formula	space group	case	functional	average DOS within approximately ±0.2 eV of the Fermi level [states/eV per atom]
SnNiLa₃ (101̄0) surface	P6₃/mmc, #194	19.2 Å thick layer	r²SCAN+rVV10	1.023